Computed values

zincite (zinc oxide), arsenic-on-oxygen substitution (As_O), in its lowest form at each charge / r²SCAN (remark: not checked against measurements) / relaxation volume in charge state +1 with the Fermi level at the valence band maximum 17.3 Å³ / Ω_rel for q = +1 with EF at the conduction-band minimum 18.9 Å³ / formation energy shift per percent of tensile biaxial (001) strain, q = +1, at EF = EV -163 meV/% / strain derivative of the defect formation energy for uniaxial stress along [100] (tensile strain positive), charge state +1, EF at the VBM, minimum over defect orientations -52 meV/% / maximum strain derivative of the defect formation energy over orientations, uniaxial tension along [100], charge state +1, Fermi level at the VBM -39 meV/%
a regular Si-Si bond with added Cl near the interface of SiO2 on Si(001) (model 2), 1.9 Å into the Si from interface 1 / r²SCAN (remark: one site in one model; a metastable level in HSE06; the defect moves or rebonds away from this site; includes a wider rearrangement of the stack; a lower state of another sort isn't counted; the same calculation in HSE06 missed its lab check) / (+1/0) charge transition level above the Si VBM 0.56 eV
As-site-doped InAs (F-43m) with 6.6×10²⁰ Ge atoms per cm³ (3.7% of that sublattice), periodic array of neutral dopants, at the undoped r2SCAN+rVV10 lattice, no spin-orbit coupling / TASK on r²SCAN geometries (remark: the same calculation in HSE06 missed its lab check) / absorption-edge blueshift of the pristine host in the rigid-band approximation (RBA) at equivalent hole doping 0.403 eV / optical effective mass m*_opt (undoped host, rigid bands, same hole concentration) 0.464 m₀ / unscreened intraband plasma energy ħω_p of the dopant-free host with the Fermi level rigidly shifted to the same hole density 1.40 eV
a Si dangling bond (backed by two Ge and one O) near the interface of HfO2/SiO2 on Si0.75Ge0.25(001) strained to Si, 0.4 Å into the Si0.75Ge0.25 from interface 4, the lower (001) face of Si0.75Ge0.25 against SiO2, total charge 0, reaction: among the atoms of Si-H + HCl, a step that breaks Si-H, O-H and Hf-Cl and forms Si-Cl and H-H / r²SCAN+rVV10 + transition-state theory with a kT/h prefactor (remark: one path at one site in one model; a more direct path may be much lower; not checked against measurements) / decadic logarithm of the forward rate constant in 1/s, corrected for zero-point energy, at 125 °C -11.1 / decadic logarithm of the forward rate constant in 1/s, corrected for zero-point energy, at 400 °C -1.1
an isolated pair of neutral Mn and Mo atoms, lowest electronic state found, relative to the separate atoms / scalar-relativistic LDA (remark: not checked against measurements) / interaction potential at an internuclear distance of 0.25 Å 10669.6 eV / interaction potential at an internuclear distance of 0.3 Å 6987.5 eV / interaction potential at an internuclear distance of 0.35 Å 4655.7 eV / interaction potential at an internuclear distance of 0.4 Å 3240.5 eV / interaction potential at an internuclear distance of 0.45 Å 2320.9 eV / interaction potential at an internuclear distance of 0.5 Å 1695.2 eV
hydrogen interstitial in the subsurface region of IrSi(011) (Si-terminated), axes b < a < c, 1.3 H atoms/nm², most stable site up to 2.15 Å deep / RPBE on rescaled rev-vdW-DF2 geometries (remark: the same calculation in rev-vdW-DF2 missed its lab check on pure metals) / hydrogen absorption energy E_abs referenced to gas-phase 1/2 H2 (negative values are exothermic) 0.74 eV / E − E(H on surface) 1.05 eV
freestanding (010)-oriented monoclinic Hf0.5Zr0.5O2 (P21/c) thin film with a thickness of 6 cation layers, Hf and Zr in alternate planes, with 1 NH3 taken up on each face per 27 Å² cell / one-shot HSE06 on r²SCAN+rVV10 orbitals and geometries (remark: not checked against measurements; sensitive to the arrangement of H) / shift in bulk-based ionization potential from the bare-slab value (averaged over both surfaces) -1.51 eV
gas-phase electron–TiBr4 collision process yielding the TiBr3⁺ fragment ion, a neutral Br atom and 2 free electrons / CCSD(T)//ωB97X-D3(BJ) (remark: not checked against measurements; some of this molecule's thresholds have a large triples correction) / thermodynamic threshold (T = 0 K) 11.85 eV
reaction Ta(N(CH3)2)(NH)* → Ta(N(CH3)2)* + NH* on N-terminated ε-TaN(10-11) / harmonic transition-state theory on optB88-vdW//rev-vdW-DF2 (remark: the same calculation in rev-vdW-DF2 missed its lab check on barriers; the saddle has no imaginary mode on a rigid slab) / log10(k1/s⁻¹), forward step, T = 200 °C 5.0 / log10(k1/s⁻¹), forward step, T = 300 °C 6.6 / log10(k1/s⁻¹), forward step, T = 400 °C 7.7 / log₁₀(k_−1/s⁻¹), reverse step, per site with θ = 1 for each reacting adsorbate, T = 300 °C 8.0
thermal ALD of NiSi2 on Si-terminated NiSi2(111) from NiCp(NO), then SiH2I2, doses: 10 Pa for 2 s then 100 Pa for 10 s, with 5 s purges / a mean-field microkinetic model on optB88-vdW//rev-vdW-DF2 (worse than guessing on published processes) (remark: this model missed its lab check; growth from the precursor alone may be false; the model has no sink for the precursor's carbon, so any that stays limits growth; some by-products' volatility is assumed; saturation is unsure, as dense layers rebuild the surface; no growth of NiSi2, with solid SiO2 favoured; that may be false, as this functional puts deposition too far uphill) / net areal density of Ni atoms added per cycle at 300 °C 0.00 atoms/nm² / net areal density of Si atoms added per cycle at 300 °C 0.00 atoms/nm² / net areal density of Ni atoms added per cycle at 400 °C 0.00 atoms/nm² / net areal density of Si atoms added per cycle at 400 °C 0.00 atoms/nm²
cubic boron nitride (BN) (F-43m, #216), tin-on-boron substitution (Sn_B), charge +1, no free-carrier scattering, 1e20 defects/cm³ / PBEsol (partly with r²SCAN force constants) + T-matrix and Boltzmann transport (remark: the same calculation in r2SCAN missed its lab check on dopants that give free carriers; the defect's scattering is probably a little low; from a small supercell, whose images affect the defect strongly) / lattice contribution to thermal conductivity at 300 K including boundary scattering with Lb = 20 nm 57.7 W m⁻¹ K⁻¹ / lattice contribution to thermal conductivity at 300 K including boundary scattering with Lb = 100 nm 140 W m⁻¹ K⁻¹ / lattice contribution to thermal conductivity at 300 K including boundary scattering with Lb = 1000 nm 228 W m⁻¹ K⁻¹
ferroelectric t-BaTiO3(001) (P4mm) between (001)-oriented iron plates with no voltage across them, 17 cation planes thick, ending in TiO2, bcc Fe strained to fit the film, abrupt single-domain model / LDA on r²SCAN+rVV10 geometries (remark: not checked against measurements; carriers spilled into the film in r2SCAN+rVV10, so barriers and fields reflect a pinned band edge, not the interface) / out-of-plane E-field in the film (negative if depolarizing) -0.9 MV/cm
Ni lattice-matched in-plane to an Pt(110) substrate / r²SCAN+rVV10 (remark: this method missed its lab check on wetting; the slab's magnetism may be an artefact; two layers have merged into one denser, buckled layer) / ΔE per atom for adding monolayer 3 from unstrained bulk metal -0.05 eV
wurtzite ZnO with titanium substituted on 2.08% of cation sites and a compensating cation-vacancy concentration of 2.08% of cation sites, stress-free, one quasi-random Zn46TiO48 cell, lowest unconstrained path found for polarization reversal in 48 formula units / HSE06 on r²SCAN+rVV10 geometries (remark: not checked against measurements) / ferroelectric switching barrier 47.1 meV per formula unit
pair of neutral Ne and V atoms in vacuum, lowest electronic state found, the interaction energy over the bare nuclei's repulsion / scalar-relativistic r²SCAN (remark: not checked against measurements) / V(r)/[Z₁Z₂e²/(4πε₀r)] at a separation of 0.125 Å 0.427 / V(r)/[Z₁Z₂e²/(4πε₀r)] at a separation of 0.15 Å 0.372 / V(r)/[Z₁Z₂e²/(4πε₀r)] at a separation of 0.2 Å 0.284 / V(r)/[Z₁Z₂e²/(4πε₀r)] at a separation of 0.25 Å 0.221 / V(r)/[Z₁Z₂e²/(4πε₀r)] at a separation of 0.3 Å 0.178 / V(r)/[Z₁Z₂e²/(4πε₀r)] at a separation of 0.35 Å 0.147
Si(001)-(2×1), otherwise clean, 1 subsurface C atom under the site, reaction PH2* → PH* + H* (decomposition of an adsorbed fragment; the group's H moves to a surface Si atom that is three or more bonds from its site, and its P atom bonds to a surface Si atom that is two bonds from its site) at the two atoms of one dimer (Si-PH2 and Si-H), 2.36 nm² cell / transition-state theory on rev-vdW-DF2//r²SCAN+rVV10 (remark: r2SCAN+rVV10 missed its lab check on barriers) / log10 k (s⁻¹) for barrier crossing starting from an intermediate, 400 °C 7.7 / log10 k (s⁻¹) for barrier crossing starting from an intermediate, 600 °C 8.9 / log10 k (s⁻¹) for barrier crossing starting from an intermediate, 800 °C 9.7 / log10 k (s⁻¹) for barrier crossing starting from an intermediate, 1000 °C 10.2
rhombohedral indium gallium zinc oxide (ZnInGaO4) (R3m, #160), zirconium-on-indium substitution (Zr_In), ordered model, charge +1, no free-carrier scattering, 1e20 defects/cm³, averaged over directions / r²SCAN + T-matrix and Boltzmann transport (remark: this method missed its lab check on dopants that give free carriers; the defect's scattering is probably a little low; the change in the bonds probably reaches beyond the atoms calculated; the real, disordered material conducts heat much less well) / LTC at 300 K with the defect modelled solely by changes in interatomic force constants 23.5 W m⁻¹ K⁻¹
the gas-phase reaction MoH2Cp2 + Si(O)(OSiH3)2 → MoH(OSiH(OSiH3)2)Cp2, second reactant: a molecular model of a silanone, which is an Si=O; surface modeled: silica / r²SCAN-D4//ωB97X-D3(BJ) (remark: not checked against measurements) / reaction enthalpy ΔHr (298 K) -201.3 kJ mol⁻¹
gaseous tris(acetylacetonato)cobalt (Co(acac)3), C atom (bonded to O and 2 C; one of 6 alike), isolated molecule / r²SCAN+rVV10 / interatomic distance between bonded C and O atoms 1.27 Å / C-C bond length (min) 1.40 Å / upper end of the C–C bond-length range 1.50 Å
beta-silicon nitride, pair made of a phosphorus-on-silicon substitution and a carbon-on-silicon substitution (P_Si–C_Si), in its lowest form at each charge / HSE06 (remark: the supercell may bias an open shell's anisotropy; not checked against measurements) / (0/-1) charge transition level above the VBM at -1.5% hydrostatic volume change 3.838 eV / (0/-1) charge transition level above the VBM at +1.5% hydrostatic volume change 3.744 eV / ε(0/-1) − E_VBM at -2% biaxial (001) strain 4.003 eV / Fermi level above EV at which the stable charge state changes between 0 and -1, for the lowest-energy defect orientation at -1% strain under uniaxial stress along [100] 3.831 eV / Fermi level above EV at which the stable charge state changes between 0 and -1, for the lowest-energy defect orientation at +1% strain under uniaxial stress along [100] 3.765 eV
monoclinic hafnium oxide, pair made of a sulfur-on-oxygen substitution and a carbon-on-oxygen substitution (S_O–C_O), charge -2, at a 4-fold site of O and a 3-fold site of O, C1 symmetry, atom: the defect's C, with 4 Hf and 1 O as neighbours / r²SCAN / largest principal self-force constant with all other atoms frozen 29.9 eV/Å² / self-force constant along the middle principal axis with the rest of the lattice frozen 20.2 eV/Å² / on-site IFC (softest axis, other atoms fixed) 17.8 eV/Å²
gas-phase dissociative electron attachment e⁻ + In(NEtMe)2 → In(NEtMe) + NEtMe⁻ / PBE0-D3(BJ)//ωB97X-D3(BJ) (remark: not checked against measurements) / thermodynamic threshold (T = 0 K) 0.11 eV
pre-reaction complex of the gas-phase protolysis MoOF4 + CH3OH → MoO(CH3O)F3 + HF, singlet / PBE0-D3(BJ)//ωB97X-D3(BJ) (remark: not checked against measurements) / enthalpy relative to the separated reactants at 298 K -69.0 kJ mol⁻¹
pair of neutral Ti and Y atoms in vacuum, lowest electronic state found, relative to the separate atoms / scalar-relativistic CCSD(T) (remark: not checked against measurements; less sure, as one determinant describes the pair poorly) / interaction potential at an internuclear distance of 1.8 Å 2.312 eV / interaction potential at an internuclear distance of 2 Å 0.570 eV / interaction potential at an internuclear distance of 2.2 Å -0.304 eV
Si(100)-(2×1), with one OH and one H on each dimer, and every OH on the same side of the row, reaction O-H* + AlCl3 → O-AlCl2* + HCl (first ligand exchange), 1.18 nm² cell / r²SCAN+rVV10 / change in the slab's outward dipole per supercell on going from the initial surface to the saddle point -0.98 e Å / q_Hirshfeld(reacting H) at the TS 0.08 e / q_Hirshfeld(reacting Al) at the TS 0.42 e / q_Hirshfeld(reacting Cl) at the TS -0.24 e / outward dipole moment change Δμ per cell after the reaction step, relative to the surface before it, excluding any gas-phase product -0.59 e Å
gas-phase reaction Sn(vinyl)Cl3 → SnHCl3 + C2H2 / ωB97M(2)//PBE0-D3(BJ) (remark: not checked against measurements) / enthalpy of activation, ΔH‡, at T = 298 K for one step 357.9 kJ mol⁻¹
[Bi(H2O)8]^3+ + C4H4O6^2- = [Bi(C4H4O6)(H2O)5]^+ + 3 H2O (aqueous), ligand, in any protonation state: L-tartrate / ωB97M-V/SMD//B3LYP-D4 with no outer waters (remark: this method missed its lab check; the method's mean absolute error on like measurements is 8.1 log units) / binding constant expressed as log10 K at 25 °C 17.2 / standard molar Gibbs energy of reaction at 25 °C -98.3 kJ mol⁻¹
the gas-phase ion-pair formation e⁻ + Ru(acac)3 → Ru(acac)2⁺ + acac⁻ + e⁻, acac: acetylacetonato / B2GP-PLYP-D3(BJ)//ωB97X-D3(BJ) (remark: not checked against measurements) / thermodynamic threshold (T = 0 K) 6.94 eV
WSi2, step along [1-10] on the (110) surface, C11b structure, unreconstructed, one layer high, from the vicinal (2 2 -1) surface with terraces 15.6 Å wide, second lowest-energy edge termination in PBEsol at midway chemical potentials, whose least coordinated atom is Si with 5 neighbours, stoichiometric / RPBE on rescaled PBEsol geometries (remark: the same calculation in r2SCAN+rVV10 missed its lab check; the unreconstructed terrace may be unstable against steps) / formation energy per step-edge period 413 meV / step line energy 90.0 meV/Å
amorphous mixed oxide of indium, gallium and zinc in the atomic proportions 2:1:1, O atom (neighbours Zn at 2.04 Å (which has 4 O), In at 2.18 Å (5 O), In at 2.20 Å (5 O), In at 2.25 Å (6 O)), defect-free, quenched sample 3 / HSE06 ΔSCF on r²SCAN geometries (remark: not checked against measurements; a learned potential made the glass) / O 1s BE shift vs. mean O BE of the defect-free film 0.13 eV
Ru(0001) surface with a 1/4 ML p(2×2) oxygen adlayer in hcp hollow sites, C atom (bonded to 2 H and 2 C) of intact adsorbed Si(nPr)Cl3, coverage 0.99 per nm² / r²SCAN+rVV10 (remark: at best metastable, as a reacted form is lower) / interatomic distance between bonded C and H atoms 1.09 Å / C-C bond length (min) 1.52 Å / upper end of the C–C bond-length range 1.53 Å / height above the topmost non-hydrogen atom of the adsorbate-free surface 2.5 Å
gaseous Y(SH)2, name: bis(sulfanyl)yttrium / ωB97X-D3(BJ) / zero-point energy correction 0.456 eV / lowest harmonic vibrational wavenumber 64 cm-1 / highest harmonic vibrational frequency 2682 cm-1